Q: What does SevenNet-0 (machine-learned potential) give for 2H delafossite GaCuO2?
A: The enthalpy of formation is -1.36 eV per atom.

Q: What does DFT-PBEsol give for MgCd3Zn2O6 in P3m1?
A: The enthalpy of formation is -1.42 eV per atom.

Task: estimate the DFT-PBE result for ZrSnGe2 in P-4m2.
Answer: enthalpy of formation 0.24 eV per atom

Task: estimate the DFT-PBEsol result for K10N3Cl in P-6m2.
Answer: enthalpy of formation 0.16 eV per atom

Task: estimate the DFT-PBE result for PbMgCa2Ge2 in P-4m2.
Answer: enthalpy of formation -0.28 eV per atom

Task: estimate the DFT-PBEsol result for Al2FeLa3O9 in Cmmm.
Answer: enthalpy of formation -3.04 eV per atom

Task: estimate the DFT-PBE result for Ga2In2P3Sb in Cm.
Answer: enthalpy of formation -0.23 eV per atom

Q: What does PBE+D3(BJ) give for Hg3MgS2Te2 in P3m1?
A: The enthalpy of formation is -0.48 eV per atom.

Q: What does SevenNet-0 (machine-learned potential) give for Ga2Ti4CN in P-3m1?
A: The enthalpy of formation is -1.05 eV per atom.

Task: estimate the DFT (LDA) result for GeScGaTe4 in R3m.
Answer: enthalpy of formation -0.53 eV per atom

Task: estimate the DFT-PBEsol result for ReSSe in P-6m2 (remark: doubtful: it includes the strain energy of another functional's geometry).
Answer: enthalpy of formation -0.23 eV per atom

Q: What does DFT-PBE give for Al5Cu4Mn in Imma?
A: The enthalpy of formation is -0.17 eV per atom.

Task: estimate the SevenNet-0 (machine-learned potential) result for Mg3O2S in P-3m1.
Answer: enthalpy of formation -2.08 eV per atom

Q: What does PET-MAD-S 1.6 (machine-learned potential) give for Zn2Ti3TaSi2 in Cmme?
A: The enthalpy of formation is -0.39 eV per atom.

Q: What does DFT-PBE give for CdSn2ZnO4 in Imm2?
A: The enthalpy of formation is -1.08 eV per atom.

Task: estimate the optB88-vdW result for PbSn4Te5 in I4/mmm.
Answer: enthalpy of formation -0.34 eV per atom

Q: What does SevenNet-l3i5 (machine-learned potential) give for Pb2Sb2Te5 in Cm?
A: The enthalpy of formation is -0.21 eV per atom.

Q: What does DFT-PBE give for ZnSn3SeTe3 in R3m?
A: The enthalpy of formation is -0.23 eV per atom.

Task: estimate the DFT (LDA) result for KAg2SbTe4 in I-42m.
Answer: enthalpy of formation -0.13 eV per atom

Task: estimate the MACE-MPA-0 (machine-learned potential) result for Ni3Pd4 in R-3m.
Answer: enthalpy of formation 0.06 eV per atom

Q: What does DFT-PBE give for Ni4GeSi3 in Pm?
A: The enthalpy of formation is -0.44 eV per atom.

Q: What does DFT-PBE give for VAuO2 in R-3m?
A: The enthalpy of formation is -1.57 eV per atom.

Task: estimate the PET-OMAD-S (machine-learned potential) result for ZrSiGe2 in P3m1.
Answer: enthalpy of formation 0.24 eV per atom

Q: What does SevenNet-l3i5 (machine-learned potential) give for InSc2N3 in P-3m1?
A: The enthalpy of formation is -1.20 eV per atom.

Q: What does DFT-PBE give for InB4AsSb4 in R3m?
A: The enthalpy of formation is 0.34 eV per atom.

Task: estimate the DFT-PBE result for CuCoTi2 in Pm (remark: doubtful: it includes the strain energy of another functional's geometry).
Answer: enthalpy of formation -0.20 eV per atom

Task: estimate the DFT-PBE result for ZrTi2SrO6 in P4/mmm (remark: doubtful: it includes the strain energy of another functional's geometry).
Answer: enthalpy of formation -2.78 eV per atom

Q: What does DFT-PBEsol give for VAgS3 in R3c?
A: The enthalpy of formation is -0.44 eV per atom.

Q: What does DFT-PBE give for rock-salt HfC?
A: The enthalpy of formation is -1.01 eV per atom.
In the lab, it shows a formation enthalpy of -230.1 kJ/mol (298 K).

Task: estimate the MS2 result for diaspore (HAlO2) (remark: doubtful: it includes the strain energy of another functional's geometry).
Answer: enthalpy of formation -2.44 eV per atom
In experiments on HAlO2 (Pnma), the formation enthalpy is -2000 kJ/mol for Al2O3(H2O) (diaspore, 298 K).

Task: estimate the DFT-r2SCAN result for GeSi5C6 in P3m1.
Answer: enthalpy of formation -0.24 eV per atom

Q: What does rev-vdW-DF2 give for GeSSe in P3m1?
A: The enthalpy of formation is -0.21 eV per atom.